Computed values

formula; system; theory; remark; built-in voltage (top electron barrier minus bottom, at zero displacement field) [V]
a shorted capacitor of wurtzite Al0.67Sc0.33N (0001) between Mo(110) electrodes; 8 cation planes thick, ordered alloy with zigzag chains of the rarer cation, bcc Mo strained to fit the film, abrupt single-domain model, with 2/3 N added for each outermost cation at its top interface; PBEsol on r²SCAN+rVV10 geometries; "not checked against measurements; an electrode reconstructed; such voltages were far off in lab checks, mostly with the wrong sign"; 0.45
shorted FeCAP made of (001)-oriented Pca21 Hf0.5Zr0.5O2 and W(110) electrodes; 8 cation planes thick, ordered alloy, bcc W strained to fit the film, abrupt single-domain model, polarization counted from cubic fluorite, with 1/6 O removed for each outermost cation at its top interface; RPBE on r²SCAN+rVV10 geometries; "not checked against measurements; such voltages were far off in lab checks, mostly with the wrong sign"; -0.08
shorted MIM capacitor with a wurtzite Al0.67Sc0.33N(0001) dielectric and Al(111) electrodes; 8 cation planes thick, ordered alloy with zigzag chains of the rarer cation, fcc Al strained to fit the film, abrupt single-domain model, with 1 N removed and 1 O added for each outermost cation at its top interface; PBEsol on r²SCAN+rVV10 geometries; "not checked against measurements; an electrode reconstructed; carriers spilled into the film in r2SCAN+rVV10, so barriers and fields reflect a pinned band edge, not the interface; such voltages were far off in lab checks, mostly with the wrong sign"; -0.74
shorted FeCAP made of (111)-oriented Pca21 Hf0.5Zr0.5O2 and Ru(0001) electrodes; 6 cation planes thick, ordered alloy, hcp Ru strained to fit the film, abrupt single-domain model, polarization counted from cubic fluorite, with 1 O removed for each outermost cation at its top interface; RPBE on r²SCAN+rVV10 geometries; "not checked against measurements; such voltages were far off in lab checks, mostly with the wrong sign"; -0.30